Computed values

At the r2SCAN+rVV10 level, the Zn2SnO4(101) [Imma] [spinel (111)]/InGaN2(100) [Pmc21] [wurtzite (11-20)] interface shows an interface dipole potential of -0.02 eV. At the r2SCAN with HSE06 band edges level, the TiAl/InGaAs2(110) interface (remark: this method failed a lab check: a barrier's change between two contacts on one III–V crystal; this method failed a lab check: a barrier's change between two nitrides or other such compounds on Si or Ge) shows a φ_Bn of -0.10 eV.